First-principles data

Compound	Symmetry	System	Functional	Remark	Density of states within about 0.2 eV of the Fermi level [states/eV per atom]
AlNi4Si3Y2	P-4m2, tetragonal	+1.6% (001) biaxial strain, out-of-plane dimension fixed	vdW-DF-C09	doubtful	0.544